First-principles data

compound  space group  case  method  remark  result
cubic Al (aluminum)  Fm-3m  native Al interstitial (Al_i), Al-Al dumbbell on the Al site, approximately along ⟨100⟩  RPBE + dilute-defect thermodynamics with r2SCAN vibrations  not checked against measurements  lg cd at thermal equilibrium, 400 °C, cd per lattice site -14.9
gas-phase reaction Ir(EtCp)(cod) → IrH(cod) + cyclo[C(CHCH3)CHCHCHCH]  -  cod: 1,5-cyclooctadiene  ωB97M-V//PBE0-D3(BJ)  this method missed its lab check on main-group barriers; the saddle lies below the separated products  single-step activation enthalpy at 298 K 336.4 kJ/mol
unpassivated clean GaAs(110) surface  -  reaction AsH3(g) → AsH2* + H* (dissociative adsorption; AsH2 goes to the Ga atom and H to the As atom) at two bonded surface atoms (bare Ga and bare As), lateral cell area of 1.35 nm²  rev-vdW-DF2//r2SCAN+rVV10  r2SCAN+rVV10 missed its lab check on barriers  ΔE‡ (from the adsorbed state) 1.16 eV; apparent barrier referenced to separated reactants 0.66 eV; reverse activation barrier Ea(rev) 1.22 eV
intermediate in the aqueous cleavage of the Si-N bond of Si(OH)2-NH in the ring Si(OH)2NH(SiH2NH) (a cluster model of silicon nitride) by F⁻  -  3 further explicit waters, etchant at 1 mol/L, associative path; at this point: adduct  ωB97M-V/SMD//B3LYP-D4  -  Si-N WBO (bond to leaving group) 0.53; IAO partial charge of the central Si 1.82 e; IAO charge on the leaving N -1.19 e; Wiberg bond index (WBI) for the new Si-F bond 0.48
the gas-phase reaction Ge(iPr)4 → Ge(iPr)3 + iPr  -  -  CCSD(T)//PBE0-D3(BJ)  -  BDE at 298 K 306.0 kJ/mol
gaseous Ru(MeCp)H  -  name: hydrido(methylcyclopentadienyl)ruthenium  r2SCAN-D4//ωB97X-D3(BJ)  not checked against measurements  vertical IP 7.14 eV; first adiabatic ionization energy 6.83 eV; vertical electron affinity (VEA) 0.47 eV
Au on Pt's site beside a vacancy of Se in free-standing monolayer 1T-PtSe2  -  -  hybrid DFT (HSE06)  such values missed their lab check  (+1/0) thermodynamic transition level above the valence band edge 0.46 eV; (+1/0) thermodynamic transition level below the conduction band edge 1.52 eV; (+1/0) transition level referenced to vacuum -5.68 eV; (0/−1) thermodynamic transition level above the valence band edge 1.20 eV; (0/−1) thermodynamic transition level below the conduction band edge 0.78 eV; (0/-1) transition level referenced to vacuum -4.93 eV
Si-terminated tetragonal WSi2(112) with subsurface interstitial H  -  H in its lowest-energy position at depths up to 2.15 Å, 1.2 atoms nm⁻²  r2SCAN+rVV10 on rescaled rev-vdW-DF2 geometries  the same calculation in rev-vdW-DF2 missed its lab check on pure metals  reaction energy ΔE for 1/2 H2(g) → absorbed H (ΔE < 0 exothermic) 0.68 eV; ΔE relative to on-surface H 1.43 eV
a free-standing (001) film of 6 cation layers cut from anatase (I41/amd) TiO2  -  at -2% biaxial strain, bare  r2SCAN+rVV10  not checked against measurements  mean cation–O bond length for 2-coordinate O at the surface 1.94 Å; Bader partial charge averaged over surface oxygen atoms bridging 2 cations -1.11 e; mean cation–O bond length for 3-coordinate O at the surface 1.93 Å; Bader partial charge averaged over surface oxygen atoms bridging 3 cations -1.19 e
dissociation of adsorbed Ti(NH3)F4 into adsorbed Ti(NH2)F4 and H on the N/Ti-terminated TiN(100) surface  -  -  harmonic transition-state theory on optB88-vdW//rev-vdW-DF2  the same calculation in rev-vdW-DF2 missed its lab check on barriers  lg(k_fwd/s⁻¹) at 200 °C -2.8; lg(k_fwd/s⁻¹) at 300 °C -0.3; lg(k_fwd/s⁻¹) at 400 °C 1.5; common logarithm of the rate constant of the back reaction in s⁻¹ per site, at 300 °C and unit coverages 2.9
amorphous HfO2 with 6.7 OH per nm²  -  inhibitor layer of acetylacetone (enol) (bound by Hacac + OH* → C5H7O2* + H2O), 1.19 nm² cell  ωB97M-V//r2SCAN+rVV10  r2SCAN+rVV10 missed its lab check on layers' densities and losses; one patch of a glass that a learned potential made  saturation packing density, limited by available sites or by a loss of over 1.1 eV in energy gain relative to the first molecule 3.3 molecules per nm²
amorphous InGaZnO4 with 6.9 OH per nm²  -  C atom (bonded to H and 2 C; one of 4 alike) of intact adsorbed InCp, coverage 0.86 per nm²  HSE06 ΔSCF on r2SCAN+rVV10 geometries  its lab check passed, but had no case like this; one small patch, and a learned potential made the glass; the surface is metastable, as it has a lower form; partly dissociated, with a bond stretched by over 18%  C 1s core-level binding energy (CLBE, from the surface's pre-adsorption vacuum level, aligned to one measured peak) 288.61 eV
formation of the H2CS⁺/H⁻ ion pair in electron collisions with free CH2SH molecules  -  parent molecule: sulfanylmethyl radical  CCSD(T)//ωB97X-D3(BJ)  not checked against measurements  thermochemical threshold at 0 K 10.42 eV
reaction Ru(C6H6)(chd)* → Ru(C6H6)* + chd* on Ru/Si-terminated CsCl-type RuSi(110)  -  chd: 1,3-cyclohexadiene  r2SCAN+rVV10//rev-vdW-DF2  the same calculation in rev-vdW-DF2 missed its lab check; only an estimate, as no saddle converged  activation energy (Ea) relative to the adsorbed reactant state 3.23 eV; TS energy vs. gas-phase reactant 2.23 eV
SiH3N(CH3)2 surface species on a NbSi2(10-12) slab with silicon termination  -  -  rev-vdW-DF2  this method missed its lab check; some starts fell apart, so it may be short-lived  adsorption energy (negative values indicate binding) -1.71 eV; formation energy with CH4(g), NH3(g), SiH4(g) and H2(g) as reference species -0.09 eV
a-InGaZnO (In:Ga:Zn = 10:1:1)  -  O atom (neighbours In at 2.05 Å (which has 5 O), In at 2.17 Å (5 O), In at 2.18 Å (6 O), In at 2.26 Å (6 O); 3.9 Å from the defect) at interstitial H (charge -1; as H on metal; nearest metals In at 1.8 Å, In at 1.9 Å, Ga at 3.1 Å, Ga at 3.3 Å and In at 3.3 Å)  DFT (r2SCAN)  not checked against measurements; a learned potential made the glass; usually not the lowest form at this charge; includes a lasting rearrangement of the glass; without the cell's charged background, about 0.2 eV higher per unit of positive charge; with the core hole its sign may differ  initial-state O 1s core-level binding energy shift relative to the O average in the defect-free film 0.20 eV; initial-state oxygen 1s core-electron binding energy minus that of the same atom without the defect -0.49 eV
Si(100)-(2×1), with one Cl on each dimer atom  -  etch step (*Si)2(*SiCl)Si• + Br2(g) → (*Si)2(*SiCl)SiBr + Br(g) (the dangling bond taking Br from Br2), 1.18 nm² cell  HSE06-D3(BJ)//r2SCAN+rVV10 with a CCSD(T) cluster correction  this method missed its lab check on barriers; no saddle was found; semilocal DFT tends to lower or remove radicals' barriers  overall energy barrier, desorption included (largest energy rise from any state to any later state) 0.14 eV
vanadium on S's site in free-standing monolayer 2H-WS2  -  -  hybrid DFT (HSE06)  such sites, shapes and spins missed their lab check  spin magnetic moment per supercell, charge state +1 2 μ_B; nearest-neighbor V–S distance in charge state +1 2.54 Å; Bader net charge on vanadium in charge state +1 1.04 e; nearest-neighbor V–W distance in charge state 0 2.60 Å; Bader net charge on vanadium in charge state 0 0.96 e; spin magnetic moment per supercell, charge state -1 2 μ_B
Al2O3(0001) (α phase, bare surface)  -  reaction Al* + HCOOH(g) → Al(HCOO)* + H* (on O) at a top Al atom (originally bonded to 3 O), A = 1.37 nm² per surface cell  HSE06-D3(BJ)//r2SCAN+rVV10  not checked against measurements  ligand-uptake reaction energy -2.46 eV
Mo(110) clean surface  -  reaction MoOCl4 → MoOCl3* + Cl* (dissociative adsorption), lateral cell area of 1.12 nm²  RPBE//r2SCAN+rVV10  not checked against measurements  E_rxn (product vs. separated reactants) -3.84 eV
the gas-phase reaction IrCl(CO)2 → Ir(CO)2 + Cl  -  -  a collision-limit estimate on ωB97M(2)//PBE0-D3(BJ)  not checked against measurements; spin-orbit coupling is treated only roughly  common logarithm of an upper bound on the high-pressure-limit rate constant in s⁻¹ at 200 °C -26.9; common logarithm of an upper bound on the high-pressure-limit rate constant in s⁻¹ at 300 °C -19.4; common logarithm of an upper bound on the high-pressure-limit rate constant in s⁻¹ at 400 °C -14.2
tetragonal TiAl3 (titanium trialuminide)  I4/mmm  bound F–vacancy pair, with the vacancy on the Al site,, minimum-energy site among the crystallographically distinct Al positions  PBEsol on rescaled r2SCAN geometries  not checked against measurements  log₁₀(N_vac/N_host) for a trapped F fraction of 0.5 at T = 100 °C -25.2; log₁₀(N_vac/N_host) for a trapped F fraction of 0.5 at T = 400 °C -14.3; log₁₀(N_vac/N_host) for a trapped F fraction of 0.5 at T = 800 °C -9.3
one Ar atom on free-standing pristine monolayer InSe  -  -  r2SCAN+rVV10  -  zero-point energy correction at the permeation transition state relative to the free gas 0.037 eV
gaseous tetramethylsilane (SiMe4)  -  Si atom (bonded to 4 C), isolated molecule  RPBE ΔSCF on r2SCAN+rVV10 geometries  -  Si 2p3/2 ionization potential (IP, relative to vacuum, aligned to one experimental line) 105.65 eV; Si 2p3/2 CLS relative to Si coordinated to 4 H in an isolated SiH4 molecule -1.45 eV